We ran ωB97X-D3(BJ) on gaseous Mo(PF3)2⁺ (sextet, cation of: bis(trifluorophosphine)molybdenum) (remark: a ground state's spin is unsure) and found that its distance from the molybdenum centre to a ligand phosphorus atom is 2.582 Å and its P–Mo–P valence angle is 179 degrees. When gaseous Mo(PH3) (name: (phosphine)molybdenum) is calculated with ωB97X-D3(BJ) (remark: a species has a lower, rearranged form), the Mo–P distance is 2.664 Å.